Sn3Ge4C [P3m1, trigonal] by r2SCAN => near-Fermi-level density of states (DOS, window half-width ≈ 0.4 eV) 0.127 states/eV per atom
CoNi2Zn [P4/mmm, tetragonal], (110)-oriented surface, 3.6-Å-thick slab by r2SCAN => E_surf 2.04 J m-2
Au2Sn [I4/mmm, tetragonal], (100)-oriented surface, 13.0-Å-thick slab by PBEsol => near-Fermi-level density of states (DOS, window half-width ≈ 0.2 eV) 0.288 states/eV per atom
ThBrCl [P2_1/m, monoclinic], Se(Br) center, on 1 of 8 sublattice sites by HSE06+D3(BJ) => near-Fermi-level density of states (DOS, window half-width ≈ 0.4 eV) 0.328 states/eV per atom
MgMo3S4 [P-1, triclinic], Sb(S) center (site 3 of 4), on 1 of 16 sublattice sites by r2SCAN => substitution energy E_sub 2.76 eV
Ga4Al3P7 [R3, rhombohedral], O(P) center (site 3 of 3), on 1 of 21 sublattice sites by rev-vdW-DF2 (remark: doubtful: it includes the strain energy of another functional's geometry) => substitution energy E_sub -0.71 eV
MoSi2-type Ti2Pd [I4/mmm, tetragonal], W(Pd) center, 11.1% W doping by LDA => near-Fermi-level density of states (DOS, window half-width ≈ 0.4 eV) 0.879 states/eV per atom
Sr2SbBr, (001)-oriented slab, around 10 Å thick, {100} surface in the parent cubic setting, substitutional As on the outermost Sb sites by PBEsol => E_vac − E_CBM 2.52 eV
Ba2Au3Si [Pmm2] by r²SCAN+SOC => near-Fermi-level density of states (DOS, window half-width ≈ 0.4 eV) 0.518 states/eV per atom
YCuAs2 [I4/mmm, tetragonal] by SevenNet-l3i5 (machine-learned potential) => bulk modulus K 96 GPa
TiNiAl2 [Cmcm, orthorhombic], (001)-oriented surface, 9.4-Å-thick slab by PBEsol => E_surf 2.35 J m-2
Fe5Ge3 [P6_3/mcm, hexagonal] by r2SCAN => near-Fermi-level density of states (DOS, window half-width ≈ 0.4 eV) 0.676 states/eV per atom, near-EF spin polarization -51.61 %, highest spin moment of any atom 2.845 Bohr magnetons; vs expt.: Fe5Ge3 (B8_2, P63/mmc): ordered moment = 1.3 μB (for Fe, 0 K, 2a site)